At the hybrid DFT (HSE06) level, La4N3S (R-3m) shows an enthalpy of formation of -1.6 eV per atom.
According to DFT (r2SCAN), MgCd3Te4 (P-43m) has a calculated minimum vertical gap between the valence and conduction bands of 1.61 eV.
According to hybrid DFT (HSE06), KNa5P2 (Immm) has a calculated bandgap of 0.5 eV.
At the RPBE level, the (100) surface plane of Ru4Al3B2 (P4/mmm) (remark: on (100), O next to Al and Ru, H to Ru) shows a DFT-RPBE energy of side-by-side H2O dissociation products of -0.91 eV.